At the r2SCAN meta-GGA level, MgCo2B2(001) surface [I4/mmm, No. 139] (outermost layer a half layer of Mg, subsurface B) shows a work function of 2.42 eV.
According to r²SCAN+rVV10, Hg5Te4S(10-11) surface [R3m, No. 160] (outermost layer a half layer of Hg, subsurface Te, Hg and S) has a work function of 4.20 eV.
At the r2SCAN meta-GGA level, Mg2B(0001) surface [P-3m1, No. 164] (outermost layer Mg, subsurface 2 B) shows a work function of 4.25 eV.
According to r2SCAN meta-GGA, YAl2Ge2(10-10) surface [P-3m1, No. 164] (outermost layer Y, subsurface AlGe) has a work function of 2.74 eV.
At the r2SCAN meta-GGA level, CoIr3(001) surface [C2/m, No. 12] (outermost layer a half layer of Co, subsurface Ir) shows a work function of 4.75 eV.
At the r2SCAN meta-GGA level, Fe3Ir8(113) surface [C2/m, No. 12] (outermost layer Fe3Ir8, subsurface Fe3Ir8) shows a work function of 5.22 eV.
According to r2SCAN meta-GGA, the (10-10) surface of URhSn [P-62m] (ending in URhSn over Sn) has a work function of 3.61 eV.
At the r2SCAN meta-GGA level, FePd2(101) surface [I4/mmm, No. 139] (outermost layer Fe, subsurface Pd) shows a work function of 4.24 eV.
According to r2SCAN meta-GGA, Rh6Sn4B(10-11) surface [P63/mmc, No. 194] (outermost layer Rh3Sn2, subsurface Sn) has a work function of 4.41 eV.
According to r2SCAN meta-GGA, Sc3As2Te(10-11) surface [P63/mmc, No. 194] (outermost layer Te (out of AsTe), subsurface Sc (out of 3 Sc), Sc, As (out of AsTe) and As) has a work function of 4.15 eV.
At the r2SCAN meta-GGA level, SrSc3(BO3)4(10-11) surface [R32, No. 155] (outermost layer O, subsurface O and B) shows a work function of 6.23 eV.
According to r2SCAN meta-GGA, C14 MoBe2(0001) surface [P63/mmc, No. 194] (outermost layer Mo, subsurface Be) has a work function of 4.08 eV.
At the r2SCAN meta-GGA level, Sc3IrGa2(100) surface [P4/mmm, No. 123] (outermost layer 3 Sc, subsurface IrGa2) shows a work function of 3.73 eV.
At the r2SCAN meta-GGA level, the (0001) surface of PuPt5 [P6/mmm] (ending in PuPt2 over 3 Pt) shows a work function of 4.71 eV.
At the r2SCAN meta-GGA level, TaNb5Sb2(101) surface [P-4m2, No. 115] (outermost layer TaNb, subsurface 2 Nb) shows a work function of 3.64 eV.
At the r2SCAN meta-GGA level, Y2AgAu3Al4(100) surface [P-4m2, No. 115] (outermost layer YAgAuAl2, subsurface YAu2Al2) shows a work function of 4.26 eV.
According to r2SCAN meta-GGA, the (10-11) surface of ZrAl8C7 [R-3m] (ending in C over Zr) has a work function of 4.96 eV.
According to r2SCAN meta-GGA, YbPd2Ge2(101) surface [I4/mmm, No. 139] (outermost layer Yb, subsurface Pd) has a work function of 2.69 eV.
At the r2SCAN meta-GGA level, SrCa(O2)2(10-2) surface [C2, No. 5] (outermost layer O, subsurface O and SrCa) shows a work function of 5.05 eV.
According to r2SCAN meta-GGA, molybdenum(211) surface (outermost layer Mo, subsurface Mo) has a work function of 4.09 eV. In experiments on it, the work function is 4.6 eV (bcc, single crystal, (211) face, clean surface, relative to the tip's average work function, probe-hole field emission microscopy).
At the r2SCAN meta-GGA level, YZn3(100) surface [Pnma, No. 62] (outermost layer a half layer of Zn, subsurface YZn) shows a work function of 3.51 eV.
At the r2SCAN meta-GGA level, UIrSi3(101) surface [I4mm, No. 107] (outermost layer a half layer of U, subsurface Si) shows a work function of 3.44 eV.
According to r2SCAN meta-GGA, Y3Mg3Ir2Pt(0001) surface [P-62m, No. 189] (outermost layer Y3Pt, subsurface Mg3Ir2) has a work function of 3.26 eV.
According to r2SCAN meta-GGA, the (131) surface of HfZr2NiIr2Ga3 [Amm2] (ending in NiGa over ZrGa2) has a work function of 4.31 eV.